DFT results

Within PBEsol, fcc Li (remark: not checked against measurements) is found to have an AFS (sum of spin-up and spin-down) of 32.5 Å⁻², an average Fermi velocity of 8.48 ×10⁵ m/s and a Fermi-level DOS per atom of 0.519 states/(eV atom).
The etch step *WCl4 + *Cl → WCl5(g) (the W is an adatom, and takes Cl from the terrace) on (110) surface of tungsten carrying 3.5 Cl per nm² on the terrace (1.13 nm² cell) was studied in RPBE//r²SCAN+rVV10 (remark: not checked against measurements; the open-shell product is less sure), where its overall activation energy with desorption included, taken as the largest climb from any state to a later one equals 4.07 eV.
Within DD-RSH-CAM, a Mg dopant on a C site (MgC) in zinc-blende SiC (remark: this charge state isn't settled) is found to have a Mg–C nearest-neighbour bond length for charge 0 of 2.10 Å and a distance of the Mg atom from the lattice site, charge 0 of 1.34 Å.
Within PBE0-D3(BJ)//ωB97X-D3(BJ), the formation of LiCl⁺, LiCl and 2 outgoing electrons by electron impact on gas-phase [LiCl]2 (remark: not checked against measurements) is found to have a thermochemical threshold at 0 K of 11.84 eV.
Within PBEsol, interstitial Cu (Cuᵢ) diffusion in cubic diamond (C) (path: the lowest for long-range travel, charge 0) is found to have a migration barrier of 0.15 eV.
the gas-phase electron-impact dissociative ionization Sb(NH₂) + e⁻ → NH₂⁺ + Sb + 2e⁻ was studied in ωB97M-V//ωB97X-D3(BJ) (remark: not checked against measurements; a ground state's spin is unsure), where its thermochemical threshold at 0 K equals 13.49 eV.
Within transition-state theory on r²SCAN+rVV10, bis(ethylcyclopentadienyl)ruthenium adsorbed on a full inhibitor layer of 2,2,6,6-tetramethyl-3,5-heptanedione (enol) (bound by Hthd + OH* → C11H19O2* + H2O; 1.4 per nm²) on amorphous SiO₂ with 4.1 OH per 100 Å² of surface (1.45 nm² cell, gas at 10 Pa) (remark: not checked against measurements; one patch of a glass that a learned potential made; the reference layer relaxed to a lower form; the slab has a lower form; with estimated vibrations) is found to have a lg θeq for molecular adsorption at 250 °C, with no reactions considered of -7.0.
Within ωB97M-V//ωB97X-D3(BJ), the gas-phase dissociative electron attachment e⁻ + SiH3(nBu) → SiH2(nBu)⁻ + H (remark: not checked against measurements) is found to have a thermochemical threshold at 0 K of 2.65 eV.
chlorine substituting for oxygen in amorphous indium gallium zinc oxide (In:Ga:Zn = 1:2:1) (charge -1, as a chloride ion, with two electrons trapped near it, with Cl bonded to Zn at 2.34 Å, Ga at 2.54 Å, Ga at 2.56 Å, In at 2.80 Å, In at 2.84 Å) was studied in r²SCAN (remark: a learned potential made the glass; in a larger cell the conduction band may take its electrons; the ion has left its site, so it's more like an interstitial near a neutral vacancy), where its harmonic frequency of the defect's highest localized mode with the host clamped equals 301 cm⁻¹ and its Bader partial charge on that chlorine equals -0.68 e.
Within scalar-relativistic r²SCAN, an isolated pair of neutral Cr and Rh atoms (lowest electronic state found, spin-unrestricted) is found to have a total spin squared ⟨S²⟩ at an interatomic distance of 2 Å of 4.46.
Antisite P on the In sublattice (PIn) in InP (charge +2, Td symmetry, local vibrational mode: the 2nd highest of 2 found about its light atoms, mostly of atoms other than the defect's P, 3-fold degenerate, in a phonon gap) was studied in HSE06 at r²SCAN's lattice (remark: its lab check passed, but had no case like this; further local modes may be missing), where its harmonic frequency calculated in the 64-atom host supercell with one k-point equals 261 cm⁻¹.
Within PBEsol, an isolated Cu adatom at a close-packed step edge of Ta(110) is found to have a distance to the closest Ta atom at the foot of the step of 2.47 Å, a qB at the foot of the step of -0.51 e and an absolute Hirshfeld spin magnetic moment at the base of the step of 0.00 Bohr magnetons.
A B dopant on a Si site (BSi) in zinc-blende GeSi in F-43m, no. 216 (ordered model, charge -1, no free-carrier scattering, 1e20 defects/cm³) was studied in HSE06 (partly with r²SCAN force constants) + T-matrix and Boltzmann transport (remark: the same calculation in r2SCAN missed its lab check on dopants that give free carriers; the real, disordered material conducts heat much less well), where its average phonon-defect scattering rate at 0.5 THz due to the mass difference only equals 0.00053 ns⁻¹, its average phonon-defect scattering rate at 1 THz due to the mass difference only equals 0.0087 ns⁻¹, its average phonon-defect scattering rate at 1.5 THz due to the mass difference only equals 0.047 ns⁻¹, its average phonon-defect scattering rate at 2 THz due to the mass difference only equals 0.18 ns⁻¹, its average phonon-defect scattering rate at 3 THz due to the mass difference only equals 2.0 ns⁻¹ and its average phonon-defect scattering rate at 4 THz due to the mass difference only equals 3.4 ns⁻¹.
wurtzite GaN co-doped with Sr (4.17% of cation sites) and Hf (4.17% of cation sites) (stress-free, one quasi-random Ga44Sr2Hf2N48 cell) was studied in r²SCAN (remark: the same calculation in HSE06 missed its lab check), where its computed energy band gap (counting any defect levels) equals 1.97 eV.
anatase TiO2 ((101) film at -1% biaxial strain, space group C2/m) was studied in HSE06 on r²SCAN+rVV10 geometries (remark: not checked against measurements), where its computed energy band gap equals 3.69 eV.
the gas-phase dissociative electron attachment e⁻ + MeCH=NH → HCNH + CH3⁻ (parent molecule: ethanimine) was studied in ωB97M-V//ωB97X-D3(BJ) (remark: not checked against measurements), where its thermochemical threshold at 0 K equals 3.79 eV.
The reaction Si-O + H2O → Si-OH + H-O of one molecule with one Si-O bond in amorphous-phase Zn₂SiO₄ (at one 1.65 Å bond picked as typical, with the attacked Si bonded to 4 O, and the leaving O to 1 Si and 2 Zn at angles of 117° and 134° to the bond, in the product) was studied in r²SCAN+rVV10 (remark: a learned potential made the glass; other bonds change too), where its distance of the departing oxygen atom from the attacked silicon atom equals 3.58 Å, its distance between the attacked Si and the O of the molecule equals 1.64 Å, its interatomic distance between the reacting molecule's O and the migrating H equals 2.59 Å and its interatomic distance between the departing O and the migrating H equals 0.98 Å.
Within r²SCAN, cleavage along a (111) plane doped with C at Si sites in Si in Fd-3m, no. 227 (1.95 C per nm² or 1 per 4 primitive cells of the plane, neutral cell, cut between atomic planes 2.36 Å apart) is found to have a max. atomic magnetic moment (rigid opening displacement δ = 1.4 Å) of 0.27 Bohr magnetons, a max. atomic magnetic moment (rigid opening displacement δ = 2.2 Å) of 0.41 Bohr magnetons and a largest magnetic moment on any atom after complete rigid separation of 0.44 Bohr magnetons.
Within r²SCAN, a self-supporting film (orientation (110), thickness 0.43 nm) of Al₃Sc in Pm-3m, no. 221 (3 atomic layers, both faces Al-terminated) (remark: magnetic here, unlike the bulk, perhaps spuriously; functionals differ widely on its moments) is found to have a largest local magnetic moment on any atom of 0.19 Bohr magnetons, a minimum atomic magnetic moment m_min (negative when opposite to the largest moment) of -0.01 Bohr magnetons and a sum of local magnetic moments per 6-atom cell of 0.22 Bohr magnetons.
Within rev-vdW-DF2, the reaction SiCl₂I₂(a) → SiClI₂(a) + Cl(a) on δ-Ni₂Si(100), Ni termination, b < a < c axis convention (remark: the saddle is mainly another motion than the bond's breaking) is found to have a length of the breaking Si-Cl bond in the transition state of 2.13 Å, a transition-state imaginary-mode wavenumber with immobile slab atoms, sign dropped of 72 cm⁻¹, a net adsorbate charge at the transition state from Bader analysis of -0.10 e and a zero-point energy correction to the forward activation energy of -0.02 eV.
polar orthorhombic (Pca21) ZrO2 with Ta on 3.12% of the cation sites and N on 1.56% of the anion sites (stress-free, one quasi-random Zr31TaO63N cell, single domain, axis 1 the long one and 3 along the polarization as counted from fluorite) was studied in PBEsol (remark: not checked against measurements), where its stiffness matrix element C11 equals 366 GPa, its stiffness matrix element C22 equals 378 GPa, its stiffness matrix element C33 equals 369 GPa, its stiffness matrix element C23 equals 127 GPa, its stiffness matrix element C13 equals 112 GPa and its stiffness matrix element C12 equals 144 GPa.
Within r²SCAN, a free-standing 1.71 nm thick (0001) film of Ru in P63/mmc (8 atomic layers, 300 K, current along [11-20], by projection on atomic spheres) is found to have a ballistic conductance projected onto layer 1 from the top, normalized to the total of 16.3 %, a ballistic conductance projected onto layer 2 from the top, normalized to the total of 10.9 %, a ballistic conductance projected onto layer 3 from the top, normalized to the total of 11.2 % and a ballistic conductance projected onto layer 4 from the top, normalized to the total of 11.5 %.
Within G₀W₀@r²SCAN + r²SCAN relaxation energies, a C dopant on an In site (CIn) in InAl₇N₈ in Cm, no. 8 (an ordered alloy) (remark: a charge may not be stable; the host's gap may be too narrow; not converged with the cell's size; not checked against measurements) is found to have an acceptor ionization energy (-/0) of 4.17 eV.
An O atom (neighbours In at 2.10 Å (which has 5 O), In at 2.12 Å (6 O), In at 2.12 Å (5 O); 2.23 Å from the defect) at an O vacancy (charge +2; the missing O was bonded to 3 In; nearest metals In at 2.2 Å, In at 2.2 Å, In at 2.7 Å, In at 3.4 Å and In at 3.6 Å) in amorphous In-Ga-Zn oxide (In:Ga:Zn = 3:1:1) was studied in LAK with a full core hole on r²SCAN geometries (remark: such values missed their lab check; a learned potential made the glass; includes a lasting rearrangement of the glass), where its O K-edge XANES onset shift (same atom, with defect minus without) equals 0.14 eV and its O K-edge NEXAFS centroid shift referenced to the same atom without the defect equals -0.32 eV.